{"compound": "AgMoHf₂", "space_group": "P4/mmm, No. 123", "method": "TM", "calculated bandgap [eV]": 0.00}
{"compound": "GaAl₂B₂P₅", "space_group": "Cm, No. 8", "system": "+4.5% uniaxial strain along [010]", "method": "HSE", "remark": "without LO-TO splitting", "ω_max(Γ) [1/cm]": 713}